DFT results

With ωB97M(2) with measured sublimation enthalpies, we obtain for the reaction Rh(Me-amd)(CO)2(g) + NH3(g) → Rh(s) + 3 HCN(g) + 2 CO(g) + 5/2 H2(g) + CH4(g) (Me-amd: N,N'-dimethylacetamidinate) (remark: the same calculation in ωB97M-V missed its lab check) a heat of reaction at 298 K (ΔH) of 4.14 eV.